Computed values

| Compound | Space group | System | Functional | Electron work function [eV] |
|---|---|---|---|---|
| GaAl3 | C2/m | (010) surface, 14.6 Å film | rev-vdW-DF2 | 4.3 |
| ReSTe | F-43m | (001) surface, 15.1 Å film | DFT-PBE | 4.7 |